Simulation summary

formula, space group, case, functional, phonon thermal conductivity in the a direction inside one 100 nm grain [W/(m K)], intragrain lattice thermal conductivity along b for a grain size of 100 nm [W/(m K)], "single-grain lattice thermal conductivity κl (c axis, 100 nm grain) [W/(m K)]"
TbCsS₂, No. 166, T/K = 300, r²SCAN+rVV10, 3.3, 3.3, 1.8